| formula | space group | case | method | result |
|---|---|---|---|---|
| Mn3Sn2S2 | R-3m, no. 166 | neutral S-site vacancy, 28-site supercell, all Δμ = 0 relative to the elemental phases | MACE-MPA-0 (machine-learned potential) | E_f 2.05 eV |
| Cu3Ge | P6_3/mmc, no. 194 | neutral N interstitial, cell size N_atoms = 24 | DFT (LDA) | density of states within about 0.4 eV of the Fermi energy 0.290 states/eV per atom |